First-principles data

crystal  symmetry  method  max. long-lived d moment (PM state) [Bohr magnetons]  maximum short-time (τ = 0) d-shell moment [Bohr magnetons]
F6 Hf1 Mn1  R-3  PBEsol+DMFT  4.914  4.923